Calculated properties

Calculations on Zr3Pt2Si4 in C2/m (+1.5% biaxial strain in the (010) plane) with DFT-r2SCAN yield a N(E) within ~0.2 eV of EF of 0.280 states/eV per atom, a strain energy of 5.476 meV atom⁻¹ and a mean in-plane stress σ∥ (positive = tensile) of 3.336 GPa.